DFT results

When rhombohedral MgB9N (space group R-3m) (element: Mg) is calculated with r²SCAN, harmonic, the one-dimensional root-mean-square displacement of magnesium at 298 K from r2SCAN is 0.104 Å.